Crystal & Method & Remark & Neel temperature [K] & Mean field temperature [K] & Curie Weiss temperature [K] & Magnon bandwidth [meV] & Fastest magnon speed [km/s] \\
\hline
alpha-As3V5 & r²SCAN & With all its spins parallel, the crystal lies 16 meV per spin above this order in r2SCAN, which is far less than in the model. So its spins don't follow the model, and none of these values can be relied on & 243 & 589 & -687 & 287 & 53 \\